Relaxed structures from a DFT study of Al on Si's site near the interface of Si3N4 on the polar faces of Al0.25Ga0.75N

They can include metastable forms and reference structures, such as a clean host or a free molecule. Learned potentials proposed many of the starting structures, and made any amorphous part.

A periodic cell (Al21Ga55H21N146Si49, charge +1), relaxed in r2SCAN:
292
Lattice="11.4786 0 0 -0.4415 11.4701 0 -0.3003 -0.2072 23.7841" pbc="T T T"
H 7.257 10.339 0.03
N 10.19 1.207 0.482
N 0.034 6.635 0.544
N 9.164 4.422 0.697
N 6.987 1.992 0.804
N 3.843 2.714 0.845
N 6.075 5.04 0.775
N 2.12 8.901 0.845
N 10.556 9.687 0.826
N 4.3 11.081 0.786
N 0.737 3.502 0.946
N 8.294 7.378 0.928
N 5.233 8.047 0.919
N 1.632 0.431 0.994
N 3.083 5.795 0.994
N 7.46 10.431 1.015
Ga 8.745 2.508 1.245
Ga 10.132 7.858 1.336
Al 9.243 10.978 1.32
Ga 6.537 0.288 1.441
Al 0.379 1.702 1.394
Ga 5.685 3.201 1.413
Ga 10.952 4.861 1.418
Ga 1.762 7.056 1.389
Al 0.828 10.179 1.424
Ga 3.375 0.906 1.458
Ga 2.539 4.061 1.468
Ga 7.829 5.58 1.458
Al 4.767 6.277 1.466
Ga 3.896 9.334 1.509
Ga 6.981 8.64 1.552
N 9.221 10.939 3.24
N 0.353 1.738 3.31
N 8.788 2.518 3.262
N 10.953 4.854 3.338
N 10.099 7.847 3.298
N 0.858 10.08 3.329
N 6.523 0.211 3.384
N 3.485 0.956 3.399
N 5.659 3.325 3.37
N 2.578 4.061 3.424
N 7.815 5.552 3.381
N 4.812 6.332 3.381
N 1.732 7.113 3.38
N 3.892 9.324 3.431
N 6.941 8.616 3.459
Ga 1.681 0.443 3.949
Ga 6.998 2.019 3.943
Al 3.035 5.829 3.945
Ga 10.539 9.652 3.938
Ga 10.085 1.239 3.961
Ga 3.902 2.758 4.002
Ga 0.796 3.519 3.97
Ga 9.194 4.29 3.964
Al 6.082 5.06 3.987
Ga -0.043 6.611 4.005
Ga 8.328 7.346 3.985
Al 5.211 8.083 4.025
Al 2.134 8.859 4.007
Ga 7.451 10.436 3.979
Ga 4.343 11.146 4.048
N 1.694 0.459 5.914
N 10.092 1.228 5.912
N 6.985 1.96 5.915
N 3.893 2.751 5.945
N 0.774 3.544 5.931
N 9.247 4.302 5.916
N 6.101 5.046 5.872
N 2.995 5.846 5.866
N 8.334 7.362 5.922
N 5.188 8.13 5.904
N 2.161 8.853 5.908
N 10.535 9.654 5.89
N 7.42 10.457 5.931
N -0.032 6.562 5.956
N 4.367 11.131 5.998
Al 6.547 0.215 6.542
Ga 8.759 2.502 6.526
Ga 5.668 3.261 6.546
Ga 2.565 4.052 6.535
Al 10.98 4.803 6.53
Ga 7.871 5.56 6.507
Ga 4.771 6.322 6.532
Al 1.718 7.097 6.506
Ga 10.111 7.876 6.541
Ga 6.975 8.645 6.513
Al 3.891 9.367 6.535
Ga 3.453 0.964 6.579
Ga 0.382 1.739 6.569
Ga 0.829 10.144 6.564
Ga 9.209 10.917 6.553
N 6.537 0.216 8.447
N 10.993 4.791 8.43
N 7.827 5.555 8.445
N 1.727 7.096 8.396
N 3.922 9.33 8.426
N 3.424 1.002 8.542
N 0.419 1.701 8.543
N 8.758 2.503 8.469
N 5.631 3.285 8.506
N 2.612 4.007 8.499
N 4.827 6.316 8.492
N 10.107 7.912 8.484
N 6.946 8.626 8.458
N 0.847 10.192 8.537
N 9.214 10.915 8.506
Ga 9.2 4.313 9.037
Ga -0.039 6.603 9.035
Ga 8.316 7.361 9.022
Al 5.224 8.092 9.038
Ga 10.089 1.236 9.12
Ga 6.983 1.998 9.1
Al 3.899 2.757 9.113
Ga 0.841 3.517 9.14
Al 6.109 5.034 9.059
Ga 3.022 5.814 9.099
Ga 2.155 8.858 9.122
Ga 7.43 10.408 9.09
Ga 4.311 11.135 9.075
Al 1.719 0.455 9.181
Ga 10.56 9.693 9.197
N 8.346 7.382 10.934
N 5.214 8.087 10.928
N 3.905 2.764 11.02
N 9.197 4.314 10.963
N 6.132 5.003 10.957
N -0.014 6.643 10.961
N 4.266 11.049 11.018
N 1.691 0.456 11.111
N 10.073 1.297 11.067
N 7.043 1.98 11.076
N 0.822 3.498 11.147
N 2.97 5.839 11.056
N 2.182 8.805 11.092
N 7.436 10.411 11.053
N 10.561 9.754 11.219
Ga 10.968 4.869 11.532
Ga 6.471 0.165 11.592
Al 8.79 2.58 11.587
Ga 5.677 3.23 11.63
Ga 7.866 5.622 11.588
Ga 4.79 6.275 11.559
Ga 10.101 7.901 11.606
Ga 6.988 8.599 11.567
Al 3.931 9.268 11.612
Ga 3.481 0.965 11.722
Al 0.354 1.71 11.667
Al 1.672 7.071 11.681
Ga 2.608 4.054 11.779
Ga 9.136 11.026 11.759
Ga 0.944 10.117 11.869
H 0.233 1.53 13.249
H 3.742 1.13 13.303
N 6.108 0.006 13.428
N 8.943 2.949 13.396
N 10.792 5.204 13.462
N 8.073 5.775 13.51
N 5.01 6.113 13.465
N 9.996 7.816 13.504
N 6.983 8.289 13.459
N 1.404 7.139 13.562
N 4.061 8.694 13.566
N 5.586 3.143 13.748
N 2.972 4.272 13.683
N 9.034 -0.003 13.81
N 1.573 9.822 13.822
H 6.563 3.39 13.949
H -0.02 4.535 13.877
Si 9.148 4.568 13.945
Si 8.397 7.421 14.017
H 4.263 9.63 13.958
Si -0.212 6.839 14.126
Si 5.494 7.63 14.052
Si 4.587 4.657 14.229
H 0.451 2.667 14.306
Si 2.389 8.343 14.324
Si 5.628 1.343 14.446
H 9.335 10.972 14.358
Si 6.972 11.181 14.489
Si 8.851 1.72 14.569
N 0.552 3.404 15.02
Si 0.899 10.604 15.112
N 7.273 1.383 15.151
Si 2.16 3.928 15.15
N 1.536 0.809 15.374
N 10.675 10.655 15.539
N 9.203 4.329 15.616
N 3.35 2.772 15.739
N 8.47 7.862 15.725
N 4.668 0.491 15.772
N 10.102 1.843 15.776
N 5.697 7.661 15.763
N 6.594 10.185 15.798
N -0.378 6.798 15.88
Si 10.613 3.464 16.045
N 4.728 4.846 15.958
N 2.814 8.047 16.015
Si -0.094 0.814 16.14
Si 3.033 1.182 16.133
H 9.04 5.126 16.218
N 1.958 5.272 16.271
Si 7.043 8.597 16.305
Si 9.811 7.592 16.76
Si 4.381 7.94 16.755
N 1.289 10.026 16.753
Si 5.28 10.882 16.786
H 6.454 2.084 16.944
Si 4.566 3.362 16.853
Si 0.497 5.762 17.021
Si 3.458 5.411 17.068
Si -0.36 10.207 17.159
N 4.246 9.592 17.378
N 11.077 4.218 17.485
Si 2.514 9.174 17.457
N 5.715 2.378 17.589
H 6.824 6.046 17.699
N 2.599 1.357 17.783
N 10.305 8.924 17.802
N -0.126 0.326 17.868
N 6.847 0.134 18.045
N 9.411 6.445 17.961
N 4.074 6.715 17.959
N 7.091 8.78 18.016
H 1.975 0.651 18.149
N 3.509 4.011 18.061
H 8.747 2.139 18.522
N 0.61 6.756 18.456
Si 7.939 5.995 18.658
Si 7.375 10.377 18.749
Si 2.698 2.726 18.805
Si 10.063 3.888 18.926
Si 5.9 1.293 19.035
N 9.654 2.211 18.975
N 8.368 4.44 19.222
Si 10.578 6.521 19.246
N 2.118 8.853 19.19
Si 10.38 0.7 19.289
N 8.987 10.689 19.36
Si 10.108 9.315 19.498
Si 6.515 8.138 19.576
Si 4.286 6.29 19.684
N 4.998 -0.089 19.825
Si 1.615 7.279 19.805
N 3.896 2.265 19.925
N 1.354 3.032 19.856
N 10.962 4.979 19.934
N 5.427 4.909 20.013
N 2.585 5.879 20.128
N 7.514 6.876 20.107
N 4.907 7.93 20.13
N 9.895 7.786 20.183
N 6.658 9.756 20.188
N 2.167 0.314 20.343
N 6.429 2.488 20.252
Si 7.118 4.064 20.318
Si 1.728 10.064 20.433
Si 1.164 4.664 20.502
N -0.025 9.902 20.452
Si 4.912 3.37 20.624
Si 3.799 0.725 20.659
Si 4.794 9.728 20.671
Si 1.163 1.584 20.935
N 11.005 0.953 21.008
H -0.387 10.713 20.978
N 0.689 7.397 21.404
Si 8.7 7.367 21.354
H 0.168 8.271 21.374
N 3.137 9.872 21.544
Si 7.265 10.081 21.794
N 8.352 0.264 22.009
N 7.298 4.389 22.049
H 7.532 0.834 22.248
N 0.806 4.87 22.167
N 9.547 6.022 22.214
N 8.213 8.739 22.201
N 4.137 0.936 22.328
N 9.927 3.021 22.322
N 4.497 3.646 22.268
N 5.534 10.113 22.279
Si 9.755 1.285 22.367
N 1.757 2.234 22.396
H 5.371 6.159 22.411
Si -0.153 6.236 22.502
Si 8.912 4.398 22.698
Si 5.726 4.78 22.807
Si 4.066 10.817 22.824
Si 3.439 2.39 22.906
Al 0.316 3.309 22.907
H 1.897 8.672 23.608
H 10.198 9.454 23.586
H 7.935 7.329 23.701
H 4.966 7.901 23.683

A periodic cell (Al21Ga55H21N146Si49, charge -1), relaxed in r2SCAN:
292
Lattice="11.4786 0 0 -0.4415 11.4701 0 -0.3003 -0.2072 23.7841" pbc="T T T"
H 7.271 10.34 0.033
N 10.19 1.205 0.492
N 0.036 6.632 0.549
N 9.166 4.422 0.701
N 6.992 1.99 0.811
N 3.844 2.709 0.848
N 6.078 5.037 0.781
N 10.558 9.682 0.837
N 4.305 11.076 0.788
N 8.297 7.376 0.933
N 5.238 8.043 0.929
N 2.121 8.895 0.856
N 1.63 0.414 0.989
N 0.743 3.498 0.954
N 3.096 5.796 0.994
N 7.466 10.43 1.02
Ga 8.753 2.504 1.236
Ga 10.14 7.85 1.332
Al 9.249 10.979 1.321
Ga 6.535 0.287 1.433
Ga 3.358 0.899 1.445
Al 0.399 1.687 1.387
Ga 5.682 3.195 1.405
Ga 10.96 4.857 1.412
Ga 1.779 7.04 1.379
Al 0.835 10.184 1.431
Ga 2.549 4.076 1.461
Ga 7.829 5.575 1.456
Al 4.757 6.268 1.47
Ga 6.984 8.639 1.549
Ga 3.896 9.332 1.506
N 9.223 10.937 3.246
N 0.352 1.738 3.314
N 8.79 2.517 3.267
N 10.955 4.853 3.34
N 10.098 7.844 3.302
N 0.858 10.069 3.344
N 6.525 0.208 3.386
N 3.491 0.953 3.4
N 5.661 3.325 3.373
N 2.58 4.052 3.429
N 7.819 5.551 3.384
N 4.825 6.332 3.393
N 1.73 7.112 3.388
N 3.894 9.321 3.435
N 6.945 8.616 3.462
Ga 1.683 0.44 3.928
Ga 6.999 2.018 3.933
Al 3.038 5.825 3.923
Ga 10.542 9.648 3.937
Ga 10.09 1.241 3.958
Ga 3.901 2.755 3.997
Ga 0.8 3.517 3.963
Ga 9.199 4.288 3.96
Al 6.085 5.058 3.986
Ga -0.038 6.61 4.002
Ga 8.33 7.344 3.982
Al 5.214 8.08 4.024
Al 2.134 8.851 4.007
Ga 7.453 10.436 3.975
Ga 4.342 11.145 4.043
N 1.695 0.458 5.909
N 10.092 1.227 5.915
N 6.987 1.959 5.914
N 3.896 2.749 5.946
N 0.773 3.545 5.933
N 9.249 4.301 5.918
N 6.105 5.044 5.874
N 2.998 5.845 5.861
N 8.334 7.362 5.924
N 5.191 8.132 5.907
N 2.164 8.852 5.912
N 10.534 9.653 5.894
N 7.421 10.457 5.933
N -0.032 6.561 5.959
N 4.37 11.129 5.999
Al 6.547 0.215 6.539
Ga 8.759 2.501 6.523
Ga 5.669 3.259 6.542
Ga 2.567 4.051 6.525
Al 10.982 4.802 6.529
Ga 7.873 5.559 6.506
Ga 4.771 6.32 6.524
Al 1.721 7.095 6.5
Ga 10.112 7.875 6.541
Ga 6.976 8.645 6.512
Al 3.893 9.367 6.533
Ga 3.453 0.964 6.572
Ga 0.385 1.739 6.562
Ga 0.831 10.145 6.558
Ga 9.21 10.916 6.553
N 6.538 0.218 8.446
N 10.993 4.792 8.429
N 7.827 5.556 8.444
N 1.728 7.097 8.392
N 3.923 9.331 8.425
N 3.423 1.002 8.539
N 0.419 1.701 8.54
N 8.758 2.504 8.468
N 5.632 3.286 8.504
N 2.612 4.008 8.494
N 4.828 6.317 8.487
N 10.107 7.913 8.485
N 6.946 8.628 8.459
N 0.847 10.192 8.534
N 9.212 10.915 8.507
Ga 9.2 4.314 9.037
Ga -0.038 6.604 9.034
Ga 8.316 7.361 9.023
Al 5.223 8.092 9.038
Ga 10.089 1.237 9.118
Ga 6.981 2 9.102
Al 3.899 2.758 9.111
Ga 0.843 3.518 9.139
Al 6.108 5.034 9.06
Ga 3.022 5.815 9.098
Ga 2.155 8.858 9.121
Ga 7.428 10.411 9.094
Ga 4.311 11.136 9.075
Al 1.718 0.454 9.177
Ga 10.56 9.694 9.2
N 8.346 7.384 10.932
N 5.213 8.09 10.925
N 3.904 2.767 11.012
N 9.197 4.317 10.961
N 6.131 5.004 10.954
N 2.967 5.845 11.046
N -0.014 6.645 10.958
N 4.266 11.052 11.017
N 1.687 0.455 11.102
N 10.07 1.298 11.064
N 7.042 1.984 11.074
N 0.821 3.498 11.142
N 2.182 8.809 11.09
N 7.432 10.415 11.057
N 10.56 9.757 11.22
Ga 10.97 4.87 11.536
Ga 6.466 0.172 11.602
Al 8.789 2.583 11.588
Ga 5.671 3.232 11.641
Ga 7.863 5.624 11.593
Ga 4.785 6.276 11.566
Ga 10.101 7.903 11.611
Ga 6.986 8.599 11.571
Al 3.931 9.271 11.616
Ga 3.475 0.97 11.722
Al 0.354 1.709 11.662
Al 1.672 7.074 11.685
Ga 2.607 4.061 11.793
Ga 9.133 11.029 11.768
Ga 0.946 10.12 11.88
H 0.23 1.511 13.239
H 3.701 1.122 13.296
N 6.099 0.023 13.434
N 8.948 2.951 13.393
N 10.797 5.206 13.461
N 8.078 5.776 13.508
N 5.012 6.119 13.462
N 9.996 7.821 13.503
N 6.984 8.288 13.456
N 1.397 7.156 13.555
N 4.062 8.701 13.562
N 5.581 3.149 13.735
N 2.957 4.285 13.664
N 9.029 0.002 13.811
N 1.577 9.835 13.821
H 6.554 3.403 13.947
H -0.013 4.539 13.882
Si 9.152 4.571 13.945
Si 8.399 7.422 14.018
H 4.263 9.635 13.96
Si -0.21 6.846 14.127
Si 5.494 7.628 14.052
Si 4.559 4.665 14.222
H 0.453 2.656 14.303
Si 2.386 8.348 14.325
H 9.329 10.978 14.365
Si 5.619 1.355 14.469
Si 6.964 11.193 14.496
Si 8.85 1.728 14.574
N 0.558 3.398 15.007
Si 2.178 3.909 15.13
Si 0.9 10.61 15.117
N 7.273 1.395 15.155
N 1.533 0.812 15.377
N 10.675 10.656 15.538
N 9.207 4.324 15.611
N 3.378 2.748 15.711
N 8.469 7.865 15.721
N 4.668 0.478 15.78
N 10.107 1.843 15.771
N 5.695 7.668 15.76
N 6.596 10.189 15.798
N 4.714 4.846 15.95
N -0.38 6.798 15.876
Si 10.624 3.464 16.038
N 2.812 8.053 16.01
Si -0.091 0.815 16.147
Si 3.028 1.188 16.149
H 9.048 5.115 16.221
N 1.955 5.264 16.252
Si 7.042 8.601 16.307
Si 4.545 3.356 16.848
Si 9.81 7.591 16.761
Si 4.376 7.938 16.754
N 1.288 10.025 16.753
Si 5.278 10.878 16.797
H 6.448 2.092 16.952
Si 0.504 5.758 17.019
Si 3.447 5.404 17.064
Si -0.362 10.206 17.161
N 4.247 9.586 17.384
N 11.081 4.215 17.475
Si 2.513 9.172 17.463
N 5.707 2.386 17.593
H 6.822 6.05 17.695
N 2.593 1.364 17.79
N 10.299 8.926 17.797
N -0.134 0.324 17.866
N 9.405 6.438 17.948
N 6.849 0.137 18.048
N 4.067 6.711 17.952
N 7.089 8.783 18.015
N 3.497 4.012 18.058
H 2.052 0.623 18.209
N 0.61 6.762 18.446
H 8.736 2.142 18.548
Si 7.935 5.995 18.657
Si 2.687 2.736 18.808
Si 7.376 10.378 18.752
Si 10.065 3.893 18.923
Si 5.895 1.298 19.036
N 9.656 2.212 18.973
N 8.357 4.435 19.212
Si 10.576 6.516 19.238
N 2.117 8.856 19.192
Si 10.381 0.7 19.294
N 8.987 10.687 19.363
Si 10.111 9.306 19.505
Si 6.511 8.131 19.577
Si 4.275 6.286 19.682
N 4.993 -0.083 19.825
N 1.335 3.035 19.848
Si 1.608 7.278 19.808
N 3.881 2.273 19.936
N 10.941 4.981 19.93
N 5.42 4.909 20.022
N 2.579 5.882 20.126
N 7.502 6.866 20.105
N 4.902 7.93 20.124
N 9.897 7.779 20.174
N 6.654 9.753 20.186
N 6.424 2.489 20.257
Si 7.109 4.069 20.317
N 2.166 0.316 20.356
N -0.024 9.908 20.442
Si 1.727 10.067 20.439
Si 1.135 4.659 20.507
Si 4.905 3.372 20.63
Si 3.796 0.731 20.667
Si 4.787 9.726 20.671
Si 1.167 1.595 20.945
N 11.007 0.953 21.01
H -0.379 10.729 20.954
Si 8.703 7.365 21.337
N 0.701 7.402 21.413
H 0.161 8.264 21.369
N 3.141 9.869 21.544
Si 7.264 10.077 21.79
N 8.357 0.262 22.012
N 7.301 4.386 22.052
N 0.806 4.875 22.172
N 9.543 6.028 22.221
N 8.212 8.736 22.195
H 7.537 0.832 22.25
N 4.14 0.938 22.335
N 9.929 3.02 22.333
N 4.499 3.647 22.275
N 5.535 10.113 22.28
Si 9.763 1.288 22.36
N 1.758 2.241 22.398
H 5.381 6.161 22.422
Si -0.15 6.234 22.493
Si 8.917 4.399 22.696
Si 5.726 4.776 22.808
Si 4.063 10.818 22.821
Si 3.425 2.391 22.904
Al 0.336 3.316 22.91
H 1.893 8.672 23.618
H 10.211 9.454 23.597
H 7.944 7.325 23.704
H 4.966 7.891 23.692

A periodic cell (Al21Ga55H21N146Si49, charge +1), relaxed in r2SCAN:
292
Lattice="11.4786 0 0 -0.4415 11.4701 0 -0.3003 -0.2072 23.7841" pbc="T T T"
H 7.515 10.207 0.02
N 10.272 1.192 0.413
N 9.232 4.402 0.628
N 0.069 6.631 0.551
N 7.04 1.945 0.744
N 6.152 5.007 0.773
N 2.16 8.867 0.843
N 10.598 9.67 0.837
N 4.331 11.049 0.776
N 1.683 0.394 0.935
N 3.924 2.687 0.863
N 3.132 5.758 0.9
N 8.344 7.358 0.934
N 5.277 8.018 0.906
N 7.527 10.39 1.012
N 0.864 3.483 1.087
Ga 8.745 2.533 1.229
Ga 6.577 0.239 1.395
Al 0.493 1.663 1.421
Ga 5.756 3.164 1.411
Ga 11.006 4.834 1.412
Al 4.796 6.242 1.438
Ga 1.837 7.015 1.384
Ga 10.174 7.842 1.373
Al 0.889 10.166 1.425
Al 9.286 10.924 1.38
Ga 3.409 0.875 1.453
Ga 7.885 5.555 1.458
Ga 3.936 9.303 1.503
Ga 2.686 4.064 1.558
Ga 7.013 8.602 1.557
N 8.836 2.504 3.226
N 6.566 0.186 3.346
N 0.394 1.708 3.315
N 10.992 4.837 3.331
N 10.137 7.833 3.315
N 0.899 10.057 3.329
N 9.266 10.926 3.26
N 3.525 0.936 3.395
N 5.716 3.298 3.361
N 7.864 5.531 3.371
N 4.852 6.307 3.362
N 1.776 7.085 3.373
N 3.93 9.3 3.423
N 2.646 4.044 3.477
N 6.978 8.594 3.458
Ga 7.041 1.988 3.934
Ga 1.728 0.416 3.959
Ga 10.13 1.231 3.969
Ga 3.96 2.726 4.021
Ga 0.844 3.502 3.968
Ga 9.239 4.275 3.966
Al 6.121 5.04 3.977
Al 3.083 5.818 3.971
Ga 0.003 6.592 4.009
Ga 8.364 7.328 3.992
Al 5.245 8.057 4.019
Al 2.172 8.834 4.004
Ga 10.591 9.635 3.957
Ga 7.48 10.415 3.981
Ga 4.383 11.124 4.035
N 1.723 0.445 5.914
N 10.118 1.219 5.908
N 7.017 1.942 5.899
N 0.801 3.532 5.925
N 9.275 4.286 5.908
N 6.13 5.032 5.859
N 3.025 5.839 5.877
N 8.359 7.349 5.92
N 5.214 8.115 5.894
N 2.187 8.84 5.901
N 10.562 9.643 5.896
N 7.445 10.444 5.923
N 3.929 2.733 5.951
N -0.004 6.549 5.953
N 4.398 11.115 5.983
Al 6.571 0.202 6.539
Ga 8.783 2.489 6.529
Ga 5.7 3.248 6.545
Ga 2.595 4.037 6.533
Al 11.008 4.79 6.529
Ga 7.895 5.546 6.505
Ga 4.802 6.309 6.534
Al 1.744 7.088 6.51
Ga 10.136 7.863 6.543
Ga 6.997 8.632 6.511
Al 3.917 9.353 6.528
Ga 3.483 0.948 6.581
Ga 0.41 1.729 6.571
Ga 0.858 10.132 6.569
Ga 9.232 10.906 6.554
N 6.549 0.211 8.438
N 11.005 4.784 8.422
N 7.839 5.549 8.435
N 1.738 7.092 8.392
N 6.955 8.622 8.45
N 3.934 9.324 8.414
N 3.437 0.995 8.536
N 0.431 1.694 8.537
N 8.769 2.497 8.463
N 5.647 3.278 8.497
N 2.625 3.999 8.491
N 4.842 6.309 8.484
N 10.118 7.907 8.478
N 0.861 10.187 8.534
N 9.223 10.91 8.499
Ga 9.212 4.308 9.031
Ga -0.028 6.598 9.031
Ga 8.324 7.357 9.015
Al 5.231 8.086 9.034
Ga 10.1 1.231 9.117
Ga 6.991 1.992 9.101
Al 3.912 2.752 9.109
Ga 0.854 3.512 9.139
Al 6.119 5.027 9.057
Ga 3.032 5.808 9.095
Ga 2.167 8.853 9.121
Ga 7.438 10.404 9.087
Ga 4.321 11.127 9.071
Al 1.731 0.45 9.18
Ga 10.57 9.69 9.194
N 6.128 5.002 10.947
N 8.34 7.387 10.921
N 5.206 8.087 10.917
N 3.906 2.766 11.008
N 9.194 4.316 10.951
N 2.965 5.84 11.039
N -0.018 6.644 10.95
N 7.429 10.412 11.045
N 4.261 11.048 11.008
N 1.694 0.458 11.106
N 10.07 1.297 11.058
N 7.038 1.98 11.069
N 0.817 3.495 11.137
N 2.179 8.806 11.084
N 10.559 9.76 11.208
Ga 10.965 4.869 11.523
Ga 6.463 0.167 11.589
Al 8.784 2.582 11.575
Ga 5.672 3.234 11.638
Ga 7.858 5.626 11.572
Ga 4.782 6.272 11.556
Ga 10.095 7.906 11.591
Ga 6.975 8.6 11.557
Al 3.926 9.268 11.609
Ga 3.484 0.972 11.712
Al 0.352 1.708 11.658
Al 1.668 7.071 11.674
Ga 2.602 4.058 11.78
Ga 9.127 11.027 11.755
Ga 0.941 10.119 11.864
H 0.217 1.509 13.235
H 3.762 1.151 13.3
N 6.063 0.002 13.414
N 8.919 2.958 13.378
N 10.772 5.217 13.446
N 6.951 8.294 13.444
N 8.054 5.789 13.486
N 4.989 6.113 13.455
N 1.377 7.16 13.543
N 9.973 7.837 13.483
N 4.039 8.697 13.558
N 5.553 3.155 13.731
N 2.933 4.28 13.656
N 8.991 0.007 13.795
N 1.565 9.842 13.809
H -0.036 4.553 13.865
Si 9.122 4.581 13.917
H 4.246 9.633 13.947
H 6.524 3.399 13.961
Si 8.373 7.433 13.984
Si 5.466 7.623 14.039
Si -0.235 6.858 14.097
Si 4.533 4.663 14.212
H 0.417 2.666 14.257
Si 2.364 8.352 14.308
H 9.29 10.986 14.346
Si 5.558 1.344 14.424
Si 6.926 11.195 14.475
Si 8.797 1.732 14.551
N 0.524 3.391 14.982
N 7.221 1.395 15.128
Si 2.143 3.903 15.108
Si 0.888 10.624 15.093
N 1.515 0.826 15.363
N 10.657 10.677 15.507
N 9.169 4.339 15.585
N 10.062 1.849 15.745
N 3.335 2.753 15.719
N 8.434 7.894 15.685
N 4.621 0.469 15.765
N 5.657 7.658 15.756
N 6.548 10.19 15.777
N -0.413 6.821 15.852
Si 10.58 3.468 15.988
N 4.672 4.852 15.951
N 2.771 8.057 16.005
Si -0.115 0.843 16.082
Si 3.002 1.19 16.149
H 9.024 5.141 16.183
N 1.909 5.262 16.233
Si 7.001 8.607 16.272
Si 9.773 7.628 16.709
Si 4.335 7.933 16.744
N 1.264 10.055 16.747
Si 4.502 3.362 16.843
Si 5.23 10.873 16.764
H 6.399 2.099 16.928
Si 3.395 5.4 17.046
Si 0.463 5.775 16.978
Si -0.387 10.238 17.122
N 11.039 4.216 17.431
Si 2.479 9.178 17.441
N 4.216 9.579 17.388
N 5.657 2.381 17.577
H 6.746 6.1 17.674
N -0.169 0.365 17.83
N 2.575 1.356 17.804
N 10.26 8.967 17.761
N 9.347 6.482 17.899
N 6.811 0.133 18.017
N 3.992 6.707 17.956
N 7.061 8.786 17.988
N 3.447 4.019 18.065
H 2.024 0.614 18.207
N 0.568 6.788 18.416
Si 7.88 6.034 18.608
Si 7.329 10.38 18.715
Si 2.644 2.736 18.809
Si 9.984 3.927 18.822
Si 5.883 1.291 18.99
N 9.619 2.246 19.024
N 8.294 4.457 19.125
Si 10.33 0.716 19.202
Si 10.51 6.575 19.169
N 2.071 8.869 19.186
H 8.636 2.199 19.277
N 8.942 10.725 19.36
Si 6.449 8.136 19.533
Si 10.079 9.348 19.454
Si 4.224 6.269 19.666
N 4.938 -0.059 19.796
N 1.234 3.018 19.828
N 10.832 5.033 19.833
Si 1.557 7.292 19.784
N 3.798 2.324 19.996
N 5.4 4.92 20.017
N 2.47 5.848 20.145
N 7.47 6.895 20.078
N 9.867 7.835 20.132
N 4.846 7.919 20.107
N 6.588 9.759 20.142
N 6.415 2.497 20.208
Si 7.101 4.089 20.273
N 2.12 0.349 20.411
Si 0.987 4.659 20.357
N -0.059 9.946 20.407
Si 1.694 10.093 20.426
Si 4.906 3.378 20.613
Si 4.713 9.723 20.629
Si 3.77 0.758 20.672
Si 1.164 1.65 20.998
H -0.409 10.722 20.966
N 10.963 0.989 21.151
Si 8.651 7.47 21.281
N 0.688 7.428 21.433
H 0.172 8.313 21.395
N 3.087 9.872 21.526
Si 7.14 10.038 21.758
N 7.446 4.368 21.999
N 8.315 0.161 22.075
N 0.37 4.815 22.058
N 8.161 8.789 22.182
N 5.467 10.062 22.247
N 4.178 0.919 22.331
N 4.621 3.631 22.29
N 10.577 3.828 22.285
N 9.498 6.275 22.257
N 1.902 2.337 22.377
H 5.548 6.137 22.408
Si 9.86 0.766 22.453
Si -0.242 6.389 22.525
H 7.617 0.753 22.552
Si 9.047 4.641 22.662
Si 5.853 4.747 22.805
Si 4.032 10.79 22.811
Si 3.561 2.391 22.922
Al 0.658 3.359 23.112
H 1.936 8.644 23.605
H 10.236 9.422 23.599
H 8.001 7.3 23.707
H 5.011 7.886 23.671
